Computed values

According to r²SCAN, an H atom (neighbours Zn at 1.57 Å (which has 4 O), In at 1.98 Å (5 O); nearest O at 2.42 and 2.63 Å) at interstitial H (charge -1; as H on metal; nearest metals Zn at 1.6 Å, In at 2.0 Å, In at 2.7 Å, Ga at 3.1 Å and In at 3.4 Å) in amorphous 3:1:1 indium-gallium-zinc oxide (remark: such values missed their lab check, which had only other elements; a learned potential made the glass; usually not the lowest form at this charge) has a C_Q(²H) of 0.069 MHz and a quadrupolar asymmetry parameter ηQ of 0.43.